Calculated properties

Bi2RuAlO6 (R-3) was studied in r²SCAN, where its density equals 9.134 g/cm³, its mean distance to the nearest neighbour equals 2.024 Å, its lattice constant a equals 5.608 Å, its lattice constant c equals 12.86 Å and its mean distance from Bi to its 9 nearest neighbours equals 2.606 Å.
Within PBEsol, Sn3Ge3S2Se2Te2 (Cm) is found to have a density of 5.814 g/cm³, a mean distance to the nearest neighbour of 2.704 Å, a lattice constant a of 21.21 Å, a lattice constant b of 4.104 Å, a lattice constant c of 7.320 Å and a β of the conventional cell of 109.5 °.